Simulation summary

- GdHoAl6 (P-6m2), H interstitial (H_i): r²SCAN (remark: 4f moments left out) H binding energy (one added atom) -0.12 eV, relaxation volume Ω_rel of an interstitial hydrogen atom 0.9 Å³, Δμ_tot of the cell upon incorporation of a single H atom 0.00 μB
- Ti2WB6 (C2/m), H interstitial (H_i): r²SCAN H binding energy (one added atom) -2.01 eV, relaxation volume Ω_rel of an interstitial hydrogen atom 2.2 Å³, Δμ_tot of the cell upon incorporation of a single H atom 0.00 μB